Within ωB97M-V/SMD//B3LYP-D4, the intermediate in the aqueous cleavage of the Si-O bond of Si(CH2CH2CF3)(OH)2-OSiH3 (a cluster model of a low-k film or a silane's monolayer) by H3PO4 (3 further explicit waters, etchant at 1 mol/L, associative path; at this point: adduct) is found to have a Si-O Wiberg bond order (bond to the leaving group) of 0.30, an intrinsic atomic orbital charge on the central Si of 1.79 e and an intrinsic atomic orbital charge on the leaving O of -0.85 e. Within HSE06 on r²SCAN geometries, an O atom (bonded to 3 Ga at 1.84 to 1.97 Å) in amorphous In-Ga-Zn oxide (In:Ga:Zn = 2:3:1) (defect-free, quenched sample 4) (remark: such values missed their lab check; a learned potential made the glass) is found to have a quadrupole coupling C_Q of ¹⁷O of 5.46 MHz. Within r²SCAN molecular dynamics, the recoil ejection of Mo from the surface of bare β-Mo2N(001) (Mo atom 0.43 Å below the topmost atom, with 2 Mo-N bonds to the surface, 7.835 eV recoil along the outward surface normal, 1.44 nm² cell, 0 K, single trajectory) is found to have a greatest force pulling the Mo back of 3.22 eV/Å, a rise of the Mo at the greatest force of 1.44 Å, an angle of its flight from the normal (as the Mo comes clear) of 0 degrees, a kinetic energy of its lateral motion (as the Mo comes clear) of 0.00 eV, a kinetic energy of the slab (as the Mo comes clear) of 0.45 eV and a largest displacement in the slab (as the Mo comes clear) of 0.24 Å. The reaction NH2N(CH3)2(g) → NH2* + N(CH3)2* (dissociative adsorption; NH2 goes to the In rest atom and N(CH3)2 to the In adatom) at an adatom and the nearest rest atom (bare In and bare In) on clean (2×2)-reconstructed InN(0001) with indium adatoms (periodic surface cell, 1.30 nm²) was studied in RPBE//r²SCAN+rVV10 (remark: r2SCAN+rVV10 missed its lab check on barriers; its electronic state is in doubt; the surface has already gained unpaired spins), where its activation barrier (from the adsorbed state) equals 0.71 eV. Within DFT-PBEsol, Al replacing Ni at the coincidence interface joining the Si-terminated (111) face of NiSi2 to the Ti-terminated (111) face of TiN (A = 0.88 nm² per solute, coincidence lattice of 7:12 surface meshes, azimuthal rotation 10.9°, TiN strained by -2.8% and -2.8%) (remark: not checked against measurements; an idealized interface, with no sites tried inside the TiN) is found to have a segregation energy from a substitutional site in bulk NiSi2 (negative if bound) (most stable site) of -1.15 eV. Within PBE0-D3(BJ)//ωB97X-D3(BJ), the reactant complex of the gas-phase reaction MoH2Cp2 + Si(OCH3)(OSiH3)3 → MoH(OSi(OSiH3)3)Cp2 + CH4 (singlet; second reactant: a molecular model of a methoxy group; surface modeled: silica) (remark: not checked against measurements) is found to have an enthalpy at 298 K relative to the separated reactants of -30.5 kJ/mol. gaseous ReS (name: rhenium monosulfide) was studied in binary-encounter-Bethe (BEB) theory on G0W0 levels//ωB97X-D3(BJ) (remark: not checked against measurements; a ground state's spin is unsure), where its total electron-impact ionization cross section at 8 eV equals 0.0233 Å², its total electron-impact ionization cross section at 10 eV equals 0.608 Å², its total electron-impact ionization cross section at 12 eV equals 1.91 Å², its total electron-impact ionization cross section at 15 eV equals 4.04 Å², its total electron-impact ionization cross section at 20 eV equals 6.62 Å² and its total electron-impact ionization cross section at 30 eV equals 9.54 Å². Within HISS, N on O's site next to a vacancy of O in β-Ga2O3 in C2/m (on the O site with 3 Ga neighbours at a mean 1.91 Å and the O site with 4 Ga neighbours at a mean 2.01 Å, net spin 0 μB at charge +1 and 1 μB at charge 0, in a metastable form at charge +1) (remark: one charge is never the lowest (negative U); such values missed their lab check) is found to have a relaxation energy (charge +1, from the geometry of charge 0) of 1.98 eV. the step CHOH* → CH* + OH* on the (131) surface of C54-TiSi2 (a < b < c) with Si/Ti termination was studied in optB88-vdW//rev-vdW-DF2 (remark: the same calculation in rev-vdW-DF2 missed its lab check), where its activation barrier from the adsorbed reactant equals 0.16 eV. The reaction AsH2C(CH3)3(g) → AsHC(CH3)3* + H* (dissociative adsorption) at the two atoms of one dimer (bare As and bare As) on clean InAs(001)-(2×4)β2 (upper dimer, 2.96 nm² supercell) was studied in HSE06-D3(BJ)//r²SCAN+rVV10 (remark: r2SCAN+rVV10 missed its lab check on barriers; the adsorbed state is at another site), where its activation barrier (from the adsorbed state) equals 1.59 eV. O3 adsorbed on fluorinated hexagonal La2O3(0001), with 15.0 F per nm² (coverage 0.83 per nm², intact) was studied in ωB97M-V//r²SCAN+rVV10 (remark: not checked against measurements; one of several forms of this termination; the surface is metastable, as it has a lower form; a bond of the surface opens), where its adsorption energy (negative if bound) equals -0.45 eV. Within RPBE-D3(0) on r²SCAN+rVV10 geometries, one O atom on free-standing monolayer h-BN with a vacancy cluster of one B and its three nearest neighbours (remark: barely checked against measurements) is found to have a binding energy (at its deepest site, against the free atom, positive if bound) of 8.70 eV, an energy relative to ½ O2 (at its deepest site) of -5.81 eV and an energy relative to an adatom on the pristine sheet (at its deepest site) of -7.09 eV. Li on Al's site in ScAl7N8 in Cm (an ordered alloy, on the 2a site with 4 N neighbours at a mean 1.91 Å) was studied in DD-RSH-CAM (remark: a lower state may be missing), where its transition level above valence band (-1/-2) equals 2.32 eV and its transition level below conduction band (-1/-2) equals 3.69 eV. the reaction SiH3N(CH3)2* → SiH2N(CH3)2* + H* on Si-terminated NiSi2(111) precovered with 3.5 N(CH3)2 per nm² (1.15 nm² cell) was studied in harmonic transition-state theory on rev-vdW-DF2 (remark: this method missed its lab check on clean surfaces' barriers; may be too fast, as any rise to the separated fragments isn't counted), where its log10 of the forward rate constant in s⁻¹ (200 °C) equals 2.5, its log10 of the forward rate constant in s⁻¹ (300 °C) equals 3.9, its log10 of the forward rate constant in s⁻¹ (400 °C) equals 4.9 and its log10 of the reaction probability per collision from the gas (300 °C, if the layer doesn't block it) equals -8.4. the reaction Ru(Cp)* → Ru(cyclo[CCHCHCHCH])* + H* on Al/Ru-terminated RuAl(110) was studied in harmonic transition-state theory on RPBE//rev-vdW-DF2 (remark: an adsorbate's ring lies on the surface, and has nearly left its metal), where its log10 of the backward rate constant in s⁻¹ (300 °C, per site at unit coverages) equals 6.7. Mg diffusion by exchange with a vacancy in cubic ScAl in Pm-3m, No. 221 (on the Sc sublattice, in a pair with one Sc vacancy) was studied in PBEsol on r²SCAN geometries (remark: not checked against measurements; the whole cell distorts, so it may depend on the cell's size; an upper bound; activation energies built on it missed their lab check), where its migration barrier (in all three dimensions) equals 1.66 eV and its top of the highest hop in which the guest moves (above the lowest guest-vacancy pair) equals 1.34 eV. Within DFT-HSE06, Y_Zr in hafnium zirconate in Pc, No. 7 (net magnetization 1 μB (q = 0), 0 μB (q = -1)) (remark: the same atoms are lower as another defect; such barriers missed their lab check, and real ones can be far lower) is found to have a classical capture barrier from the configuration-coordinate curves (electron capture at charge 0) of 1.97 eV. The Cu_i–Ga_Al pair in corundum (aluminum(III) oxide) (charge +2, spin 1/2, about C1 symmetry, nucleus: O with 1 Cu at 1.90 Å, 3 Al at 1.90 to 2.09 Å and 1 Ga at 2.17 Å, 1.9 Å from the atom with the most spin) was studied in r²SCAN on HSE06 geometries (remark: in a test radical the isotropic part was over 25% off the all-electron value), where its isotropic ¹⁷O hyperfine coupling a equals -42.6 MHz and its axial ¹⁷O hyperfine coupling b (A∥ = a + 2b) equals -20.1 MHz. Within DD-PBE0 on HSE06 geometries, Pt_Al in wurtzite aluminium nitride in P6_3mc, No. 186 (charge -1, spin 1, about Cs symmetry, nucleus: Pt with 4 N at 2.11 to 2.17 Å, part of the defect and with the most spin) (remark: transition-metal guests' couplings missed their lab check; the orbital term is left out, and may be large) is found to have an axial ¹⁹⁵Pt hyperfine coupling b (A∥ = a + 2b) of -88.7 MHz. Within DFT-PBEsol, interstitial N (N_i) diffusion in zinc-blende indium monophosphide (path: the lowest for long-range travel, charge +1) (remark: a change of spin could lower the barrier; a rival form or path lies close; the same calculation in r2SCAN missed its lab check) is found to have a lowest principal value of the saddle's elastic dipole less the ground state's orientation average (positive if it expands the crystal) of -4.4 eV, a middle principal value of the saddle's elastic dipole less the ground state's orientation average (positive if it expands the crystal) of -2.6 eV and a highest principal value of the saddle's elastic dipole less the ground state's orientation average (positive if it expands the crystal) of 4.5 eV. a shorted capacitor of tetragonal (P4mm) BaTiO3 (001) on SrO-ended SrRuO3(001) and under Pd(001) (17 cation planes thick, ending in TiO2, cubic perovskite SrRuO3 and fcc Pd strained to fit the film, abrupt single-domain model, polarized away from the top interface, at the interface that the polarization points away from) was studied in r²SCAN+rVV10 (remark: not checked against measurements), where its areal density of contacts from the film's O to the electrode's Pd equals 12.7 per nm², its shortest length of contacts from the film's O to the electrode's Pd equals 2.12 Å, its mean length of contacts from the film's O to the electrode's Pd equals 2.12 Å, its areal density of contacts from the film's Ti to the electrode's Pd equals 25.4 per nm², its shortest length of contacts from the film's Ti to the electrode's Pd equals 2.97 Å and its mean length of contacts from the film's Ti to the electrode's Pd equals 2.97 Å. a short-circuited TiN(111)/Hf0.5Zr0.5O2(001)/TiN(111) capacitor with a polar Pca2_1 film and Ti-terminated electrodes (8 cation planes thick, ordered alloy, rock-salt TiN strained to fit the film, abrupt single-domain model, polarization counted from cubic fluorite, with Ti in place of all the outermost cations at its top interface) was studied in TASK on r²SCAN+rVV10 geometries (remark: not checked against measurements; sensitive to spin; electrons in the film probably pin an interface's barrier; such voltages were far off in lab checks, mostly with the wrong sign), where its built-in voltage (top electron barrier minus bottom, at zero displacement field) equals 0.34 V. the reaction SiH3CH3* → SiH2CH3* + H* on Ru/Si-terminated CsCl-type RuSi(110) precovered with 6.2 CO per nm² (0.97 nm² cell) was studied in r²SCAN+rVV10//rev-vdW-DF2 (remark: the same calculation in rev-vdW-DF2 missed its lab check on clean surfaces' barriers; it may split as it lands), where its activation barrier from the adsorbed reactant equals 0.70 eV. Within DFT-HSE06, Ca,W-codoped polar orthorhombic Hf0.5Zr0.5O2 (Pca2₁) with 3.12% Ca and 3.12% W on the cation sites (unstressed, disorder represented by a single Hf15Zr15CaWO64 quasirandom cell) (remark: not checked against measurements) is found to have a mean optical permittivity of 4.56. Within RPBE, the V_Al–F_i pair in tetragonal copper dialuminide in I4/mcm, No. 140 (remark: not checked against measurements) is found to have a formation energy relative to that of F's most stable site (extreme Cu-rich limit, where a native defect costs no energy) of 0.36 eV, a formation energy relative to that of F's most stable site (extreme Al-rich limit, where a native defect costs no energy) of 0.74 eV and a formation energy relative to that of F's most stable site (chemical potentials midway between their two extremes) of 0.55 eV. Within PBEsol on HSE06 geometries, Co_Ti in anatase titanium(IV) oxide (charge +1, spin 1, about Cs symmetry, nucleus: Co with 6 O at 1.77 to 1.94 Å, part of the defect and with the most spin) (remark: transition-metal guests' couplings missed their lab check; a lower, rearranged state exists; another electronic state than HSE06's; the orbital term is left out, and may be large) is found to have an isotropic ⁵⁹Co hyperfine coupling a of -87.7 MHz and an axial ⁵⁹Co hyperfine coupling b (A∥ = a + 2b) of -40.0 MHz. an adsorbed Ni monomer on W(110) stretched biaxially by 3% was studied in RPBE (remark: not checked against measurements), where its hopping diffusion barrier in the easiest direction equals 0.426 eV. Within PW6B95-D3(BJ)//ωB97X-D3(BJ), SiF4 + SiH2Cl2 → SiHCl2SiF3 + HF (silylation, gas phase) (remark: not checked against measurements) is found to have a reaction enthalpy at 298 K of 162.6 kJ/mol. the gas-phase ligand exchange Hf(N(CH3)2)3Cp + AlCl3 → Hf(N(CH3)2)2CpCl + Al(N(CH3)2)Cl2 was studied in collision theory for hard spheres 5 Å across (remark: not checked against measurements; no saddle was found, and the real rate may be far lower; the pair may be trapped as a complex), where its log10 of an upper bound on the rate constant in cm³ molecule⁻¹ s⁻¹ (100 °C, high-pressure limit) equals -9.7, its log10 of an upper bound on the rate constant in cm³ molecule⁻¹ s⁻¹ (200 °C, high-pressure limit) equals -9.6, its log10 of an upper bound on the rate constant in cm³ molecule⁻¹ s⁻¹ (300 °C, high-pressure limit) equals -9.6 and its log10 of an upper bound on the rate constant in cm³ molecule⁻¹ s⁻¹ (400 °C, high-pressure limit) equals -9.5. Within RPBE ΔSCF on r²SCAN+rVV10 geometries, a surface Cu atom (bonded to 8 Cu, and to Si of the adsorbate; level with the adsorbate-free surface's top heavy atom) beside reacted trisilylamine (split into H8NSi3 (on Cu) and H (on Cu)) on bare Cu(100) (coverage 0.99 per nm²) (remark: its lab check passed, but had no case like this; other products may be lower) is found to have a core-level Cu 2p3/2 binding energy (from the Fermi level, calibrated to one measured line) of 932.73 eV and a core-level Cu 2p3/2 binding-energy shift (relative to the substrate's own line) of -0.08 eV. An O atom (bonded to 3 Ga; to 2 Ga and 1 Zn without the defect; 3.62 Å from the defect) at an O vacancy (charge +2; the missing O was bonded to 2 Ga and 1 Zn; nearest metals Zn at 1.7 Å, Ga at 2.2 Å, Ga at 2.6 Å, Ga at 3.1 Å and Zn at 3.1 Å) in amorphous GaZnO_x (Ga/Zn = 2/1) was studied in DFT-r2SCAN (remark: such values missed their lab check; a learned potential made the glass; includes a lasting rearrangement of the glass), where its quadrupole coupling C_Q of ¹⁷O equals 5.58 MHz and its field-gradient asymmetry η equals 0.22. Within DFT-HSE06, Si on Zr's site next to a vacancy of O in monoclinic ZrO2 in P21/c (charge -1, spin 1/2, on the O site with 3 Zr at a mean 2.09 Å, about C1 symmetry, nucleus: O with 3 Zr at 2.06 to 2.15 Å, 2.95 Å from the atom with the most spin) is found to have a principal ¹⁷O hyperfine value (smallest in size) of -11.2 MHz, a principal ¹⁷O hyperfine value (middle in size) of -11.3 MHz, a principal ¹⁷O hyperfine value (largest in size) of -14.7 MHz and a core-polarization part of the isotropic ¹⁷O hyperfine coupling of 0.49 MHz.